Computed values

Q: What does AM05 give for Ag2MgSr2Ba (I4mm) (remark: doubtful: it includes the strain energy of another functional's geometry)?
A: The energy of mixing from Ba3MgAg2 and Sr3MgAg2 in the P4/mmm structure is 2.665 meV/atom.